Calculations on InAlO3 in Pnma with DFT-HSE06 yield a calculated bandgap energy of 4.38 eV.
Calculations on KGe₂Si₅Sb in R3m with DFT-HSE06 yield a calculated bandgap energy of 0.00 eV.
With DFT-HSE06, we obtain for Nb₂S₃I₄ in C2 a calculated bandgap energy of 1.49 eV.
Calculations on Ge₂SiH₂SeCl₂ in P2₁/c with DFT-HSE06 yield a calculated bandgap energy of 1.87 eV.
Calculations on Rb₇Na₃Er₄IO₃F₂₁ in R3 with r²SCAN+rVV10 (remark: 4f levels left out) yield a calculated bandgap energy of 5.51 eV.
Calculations on AlAgSi₂As₄ in I4̄2m with DFT-r2SCAN yield a calculated bandgap energy of 0.23 eV.
With DFT-HSE06, we obtain for In₂Rb₂TeS₃ in C2/c a calculated bandgap energy of 2.72 eV.
With DFT-r2SCAN, we obtain for Y₁₄N₉S₅ in R3̄m a calculated bandgap energy of 0.00 eV.
Calculations on Hf₂KCs₃O₆ in P1̄ with DD-r²SCANH with spin-orbit coupling yield a calculated bandgap energy of 6.91 eV.
With DFT-HSE06, we obtain for Mg₃P₂ (magnesium phosphide) in P3̄m1 a calculated bandgap energy of 1.84 eV. As measured, Mg3P2 (Ia-3) has a band gap of 1.6 eV (approximate value).
With DFT-HSE06, we obtain for InAu₃O₆ in R3̄m a calculated bandgap energy of 3.10 eV.
Calculations on PtRh in R3̄m with DFT-r2SCAN yield a calculated bandgap energy of 0.00 eV.
Calculations on ThPd₃Se₄ in Pm3̄n with DFT-r2SCAN yield a calculated bandgap energy of 0.00 eV.
With DFT-HSE06, we obtain for SrTb2S4 in Pnma (remark: 4f levels left out) a calculated bandgap energy of 2.61 eV. As measured, it has a band gap of 2.88 eV (orthorhombic).
Calculations on Ag₂BaSiTe₄ in I4̄2m with DFT-HSE06 yield a calculated bandgap energy of 0.61 eV.
Calculations on AcAlO3 in Pm-3m with DFT-r2SCAN yield a calculated bandgap energy of 4.74 eV.